DFT results

[r2SCAN+rVV10] Rb3PrBi2Se6 [C2/m, No. 12]: average electron effective mass = 0.63 m0
[r2SCAN+U] Ca2FeWO6 [P1]: average electron effective mass = 3.70 m0
[r2SCAN+U+rVV10] Li2TlMnCl6 [P-1, No. 2]: average electron effective mass = 1.70 m0
[r2SCAN+rVV10] Pr(ClO3)3·2H2O [P212121, No. 19]: average electron effective mass = 8.40 m0
[r2SCAN+rVV10] C18H17ClO2S [P-1, No. 2]: average electron effective mass = 25.00 m0
[r2SCAN+U+rVV10] Cs2TlMoBr6 [Fm-3m, No. 225]: average electron effective mass = 1.40 m0
[r2SCAN] SrPdGeO5 [C2/c, No. 15]: average electron effective mass = 1.00 m0
[r2SCAN+rVV10] C13H14BrNO [P21, No. 4]: average electron effective mass = 5.80 m0
[r2SCAN] Cs2Cu3ZrF12 [R-3m, No. 166]: average electron effective mass = 3.70 m0
[r2SCAN+U] CsBa2UO5 [Immm, No. 71]: average electron effective mass = 1.40 m0
[r2SCAN] Sr2ZrF8 [I-42m, No. 121]: average electron effective mass = 7.90 m0
[r2SCAN+rVV10] Ba4AsI5 [C2/m]: average electron effective mass = 0.55 m0
[r2SCAN+rVV10] Cs6SF4 [Cmcm, No. 63]: average electron effective mass = 0.49 m0
[r2SCAN+rVV10] Rb2Li2PaS4 [C2/m]: average electron effective mass = 6.70 m0
[r2SCAN+U] Cr2UVO8 [Cmmm, No. 65]: average electron effective mass = 1.70 m0
[r2SCAN] YAlS3 [Pnma, No. 62]: average electron effective mass = 0.82 m0
[r2SCAN+rVV10] Sr4AsI5 [C2/m, No. 12]: average electron effective mass = 0.53 m0
[r2SCAN+rVV10] K2ScPuTe4 [P2/m, No. 10]: average electron effective mass = 8.80 m0
[r2SCAN+rVV10] Rb2Cu2HfTe4 [C222, No. 21]: average electron effective mass = 0.55 m0
[r2SCAN+rVV10] Rb3AgS2 [Ibam, No. 72]: average electron effective mass = 0.46 m0
[r2SCAN+rVV10] Ca2CeThP4 [P2/m]: average electron effective mass = 11.00 m0
[r2SCAN] RaRu2O6 [P-31m]: average electron effective mass = 8.20 m0
[r2SCAN+rVV10] SrTcBr6 [C2/m, No. 12]: average electron effective mass = 6.10 m0
[r2SCAN] ScMoO4Br [C2/m]: average electron effective mass = 1.50 m0
[r2SCAN+rVV10] NaScPo2 [R-3m, No. 166]: average electron effective mass = 0.68 m0
[r2SCAN+U] manganese dinitrate [Pa-3, No. 205]: average electron effective mass = 7.20 m0
[r2SCAN+rVV10] MgZn2Br6·6H2O [Immm, No. 71]: average electron effective mass = 0.40 m0
[r2SCAN] K2CaThF8 [I-4m2, No. 119]: average electron effective mass = 9.40 m0
[r2SCAN] Na2MgNpS4 [P2/m, No. 10]: average electron effective mass = 5.50 m0
[r2SCAN] strontium metaniobate [P63/mcm, No. 193]: average electron effective mass = 4.00 m0
[r2SCAN+rVV10] CsHBrCl [Ima2, No. 46]: average electron effective mass = 0.43 m0
[r2SCAN+rVV10] C11H6F5NO2 [P-1, No. 2]: average electron effective mass = 2.00 m0